Simulation summary

NaLiGa₂Te₄ in C2 by r²SCAN+rVV10 -> heat of formation -0.7 eV atom⁻¹
AuGeSb₂Se₅ in P2/m by r²SCAN+rVV10 -> heat of formation -0.2 eV atom⁻¹
SbCO₂I₃ in P4/mmm by r²SCAN+rVV10 -> heat of formation -0.7 eV atom⁻¹
NaZr₂CO₂ in P3̄m1 by r2SCAN meta-GGA -> heat of formation -2.2 eV atom⁻¹